Calculated properties

Calculations on single Sr atom on free-standing monolayer 1H-WS2 with a V_WS6 vacancy complex (one W and its six S neighbours missing) with HSE06+rVV10 on r2SCAN+rVV10 geometries (remark: the same calculation in r2SCAN+rVV10 missed its lab check; the empty opening is metastable) yield a binding energy (at its deepest site, against the free atom, positive if bound) of 5.51 eV, an energy relative to the free atom (at the transition state for passing through) of -4.64 eV, an energy relative to an adatom on the pristine sheet (at its deepest site) of -4.47 eV and an energy relative to an adatom on the pristine sheet (at the transition state for passing through) of -3.60 eV.
Calculations on the As-H pair (As on Si's site and interstitial H) in NiSi (Pnma) (MnP type structure, 96-site supercell) with PBEsol on rescaled r2SCAN geometries (remark: not checked against measurements) yield a binding energy (of the most stable configuration found, positive if they attract) of -0.011 eV.
Calculations on the N-O pair (interstitial N and interstitial O) in RuAl (Pm-3m) (CsCl type structure, 108-site supercell, 2.42 Å apart, sharing 1 host neighbour, N beside 2 Al and 4 Ru, O beside 2 Al and 2 Ru) with RPBE on rescaled r2SCAN geometries (remark: not checked against measurements; the interaction reaches far, so further shells and periodic images may matter) yield a binding energy (positive if they attract) of -0.380 eV.
With PBEsol on rescaled r2SCAN geometries, we obtain for interstitial N paired with Si substituting for Mo in molybdenum (Mo) (Im-3m, No. 229) (supercell of 108 sites, pair distance 3.53 Å, 2 shared host neighbours, N with 6 neighbouring Mo) (remark: not checked against measurements; the interaction reaches far, so further shells and periodic images may matter) a binding energy (positive if they attract) of 0.110 eV.
With rev-vdW-DF2 on r2SCAN+rVV10 geometries, we obtain for one niobium atom on an unsupported 1T-HfSe2 monolayer with two selenium vacancies, one on each side, at the closest possible distance (remark: the same calculation in r2SCAN+rVV10 missed its lab check; the empty opening is metastable) a binding energy (at its deepest site, against the free atom, positive if bound) of 5.43 eV, an energy relative to the free atom (at the transition state for passing through) of -4.18 eV, an energy relative to an adatom on the pristine sheet (at its deepest site) of -0.49 eV and an energy relative to an adatom on the pristine sheet (at the transition state for passing through) of 0.76 eV.
With PBEsol on rescaled r2SCAN geometries, we obtain for the W-N pair (W on Ru's site and interstitial N) in Ru (P63/mmc) (96-site supercell, 2.02 Å apart, sharing 4 host neighbours, N beside 5 Ru) (remark: not checked against measurements) a binding energy (positive if they attract) of 0.326 eV.
Calculations on one N atom on free-standing graphene with a four-atom hole (one C and its three neighbours) with RPBE-D3(0) on r2SCAN+rVV10 geometries (remark: barely checked against measurements) yield a binding energy (at its deepest site, against the free atom, positive if bound) of 7.44 eV, an energy relative to ½ N2 (at its deepest site) of -2.41 eV and an energy relative to an adatom on the pristine sheet (at its deepest site) of -6.79 eV.
With r²SCAN, we obtain for interstitial H paired with Rh substituting for Cu in copper (Cu) (Fm-3m, No. 225) (supercell of 108 sites, pair distance 1.67 Å, 3 shared host neighbours, H with 3 neighbouring Cu) (remark: not checked against measurements) a binding energy (positive if they attract) of 0.006 eV.